First-principles data

According to r2SCAN meta-GGA, C1 Ge1 Ta1 V1 (P-6m2) has an average imaginary part of the interband relative permittivity (800–2500 nm) of 44. At the r2SCAN meta-GGA level, C2 Ga1 V3 (P63/mmc) shows an average imaginary part of the interband relative permittivity (800–2500 nm) of 33. At the r2SCAN meta-GGA level, Ag2 Sn1 Zn2 (P4/mbm) shows an average imaginary part of the interband relative permittivity (800–2500 nm) of 56. According to r2SCAN meta-GGA, Ir9 Rh1 W2 (P4/mmm) has an average imaginary part of the interband relative permittivity (800–2500 nm) of 72. At the r2SCAN meta-GGA level, Au1 B2 Nb4 Sn1 (P-6m2) shows an average imaginary part of the interband relative permittivity (800–2500 nm) of 44. At the r2SCAN meta-GGA level, Ag1 Ba2 Pd2 (C2/c) shows an average imaginary part of the interband relative permittivity (800–2500 nm) of 23. At the r2SCAN meta-GGA level, Au15 Ba2 In2 (R-3m) shows an average imaginary part of the interband relative permittivity (800–2500 nm) of 43. At the r2SCAN meta-GGA level, Al1 Hf1 Pd1 (P-62c) shows an average imaginary part of the interband relative permittivity (800–2500 nm) of 33. According to r2SCAN meta-GGA, Ag1 C1 La2 (Cmcm) has an average imaginary part of the interband relative permittivity (800–2500 nm) of 17. According to r2SCAN meta-GGA, Ba2 Cu5 Pd5 (Pmmm) has an average imaginary part of the interband relative permittivity (800–2500 nm) of 20. According to r2SCAN meta-GGA, Mg1 Pd6 Te1 (P4/mmm) has an average imaginary part of the interband relative permittivity (800–2500 nm) of 45. At the r2SCAN meta-GGA level, Au2 Cu2 Mg1 (C2/m) shows an average imaginary part of the interband relative permittivity (800–2500 nm) of 24. At the r2SCAN meta-GGA level, PtAu (Cmmm) shows an average imaginary part of the interband relative permittivity (800–2500 nm) of 32. At the r2SCAN meta-GGA level, La3CO2 (P-3m1) shows an average imaginary part of the interband relative permittivity (800–2500 nm) of 8.2. According to r2SCAN meta-GGA, Ga2 Ir7 La3 (R-3m) has an average imaginary part of the interband relative permittivity (800–2500 nm) of 55. According to r2SCAN meta-GGA, As1 B2 Ru5 Sc2 (P4/mbm) has an average imaginary part of the interband relative permittivity (800–2500 nm) of 28.